1. 2H-MoSe2 (P63/mmc) with Fe on 4.17% of the Mo sites (6.7×10²⁰ cm⁻³), bulk layered crystal, periodic array of neutral dopants, at the undoped r2SCAN+rVV10 lattice, site symmetry mm2, no spin-orbit coupling: LAK on r2SCAN+rVV10 geometries (remark: not checked against measurements; another form is close in energy, and other methods may prefer it; one dopant per cell can't show mixed charge states) host-band free-carrier count per dopant 0.00
2. amorphous mixed oxide of indium, gallium and zinc in the atomic proportions 2:1:3, Ga atom (bonded to 4 O; 3.76 Å from the defect) at an O vacancy (charge 0; the missing O was bonded to 2 In and 2 Zn; nearest metals In at 1.3 Å, Zn at 2.1 Å, In at 2.4 Å, Zn at 3.1 Å and Zn at 3.1 Å): HSE06 on r2SCAN geometries (remark: such values missed their lab check; a learned potential made the glass; the sign means little, as η is near 1) gallium-71 quadrupolar coupling C_Q -10.9 MHz
3. InAl3As4 [P-43m], W(In) center, ordered alloy: r²SCAN (remark: this charge state isn't settled) net atomic charge of W from Bader analysis, defect charge state 0 0.89 e, net atomic charge of W from Bader analysis, defect charge state -1 0.72 e
4. rutile-TiO2(110), adsorbate-free, reaction N2H4 → NHNH2* + H* (dissociative adsorption), 1.15 nm² surface cell: transition-state theory on ωB97M-V//r2SCAN+rVV10 (remark: r2SCAN+rVV10 missed its lab check on barriers; sensitive to the slab's thickness) lg(k/s⁻¹), adsorbed state → TS, at 100 °C 4.8, lg(k/s⁻¹), adsorbed state → TS, at 200 °C 6.4, lg(k/s⁻¹), adsorbed state → TS, at 300 °C 7.5, lg(k/s⁻¹), adsorbed state → TS, at 400 °C 8.3
5. TiAl3 [I4/mmm], migration of the helium interstitial, along the fastest diffusion direction, in the (001) plane: RPBE + harmonic transition-state theory on rescaled r2SCAN geometries and vibrations (remark: not checked against measurements; most of the impurity would be trapped at vacancies, so a measured diffusivity would be lower) log10 of the diffusion coefficient in m²/s at 100 °C -13.7, log10 of the diffusion coefficient in m²/s at 400 °C -9.9, log10 of the diffusion coefficient in m²/s at 800 °C -8.1, diffusion activation energy Q (from the slope of the Arrhenius plot at 400 °C) 0.65 eV, log10 of the diffusion pre-exponential factor D_0 (m²/s) at 400 °C -5.1
6. single titanium adatom on nickel (111) subjected to 1.5% in-plane biaxial compression: r2SCAN+rVV10 (remark: this method missed its lab check on metal adatoms) E_b of the adatom relative to the free atom (negative = bound) -4.894 eV
7. one Ti atom on a substrate-free 1H-MoTe2 single layer with an isolated Te vacancy in the upper atomic plane of Te, at the saddle point for penetration through the sheet: r2SCAN+rVV10 deformation energy of the sheet 1.02 eV
8. aqueous oxidation of the Si-H bond of SiH(CH3)2-H (a cluster model of hydrogen-rich SiC or SiCO) by peracetic acid, single-step oxidation in 1 M etchant, 3 extra water molecules treated explicitly: PBE0-D3(BJ)/SMD//B3LYP-D4 (remark: this method missed its lab check; B3LYP-D4 and ωB97M-V disagree, so the saddle may be misplaced) Gibbs free energy barrier at 25 °C (largest rise from the reactants or any preceding minimum) 106.9 kJ/mol, lg(k/s⁻¹) per bond from Eyring theory at 25 °C and c(etchant) = 1 mol/L -5.9
9. amorphous gallium zinc oxide with an atomic Ga:Zn ratio of 1:2, Zn atom (bonded to 4 O; 3.77 Å from the defect) at an O vacancy holding two H (charge 0; as two H on metals; the missing O was bonded to 4 Zn; nearest metals Zn at 1.6 Å, Zn at 1.8 Å, Zn at 2.3 Å, Zn at 2.6 Å and Zn at 3.4 Å): HSE06 on r2SCAN geometries (remark: such values missed their lab check; a learned potential made the glass) ⁶⁷Zn quadrupole coupling constant (C_Q) -26.1 MHz
10. GaF3(01-12) (5-fold-coordinated site), ligand transfer F* + SiCl3(CH3) → Cl* + SiFCl2(CH3), which hands Cl to a top Ga atom (originally bonded to 5 F), 2.01 nm² surface cell: r2SCAN+rVV10 (remark: the ligand ends on another atom) Cl-Ga distance in the product between the atoms that were meant to bond 3.87 Å
11. regular Zn-O bond near the a-Al2O3/a-In3GaZn2O8 interface, 0.6 Å into the amorphous In3GaZn2O8 from interface 2, total charge 0, reaction: Zn-O + H2 → Zn-H + H-O: RPBE (remark: one path at one site in one model; may include a change elsewhere in the stack; the top is that of the reactants' approach, before the bond breaks; not checked against measurements) energy at the top of the minimum-energy path relative to the unreacted neutral site and isolated H2 2.25 eV
12. wurtzite AlN [P63mc], Ge on Al's site next to Li on Al's site, charge +1, spin 1, about C1 symmetry, nucleus: Ge with 4 N at 1.82 to 1.89 Å, part of the defect, 5.01 Å from the atom with the most spin: HSE (remark: the ground state is unsure) ⁷³Ge quadrupolar coupling constant 23.6 MHz, electric field gradient asymmetry parameter 0.47, local spin population from Voronoi analysis 0.000 electrons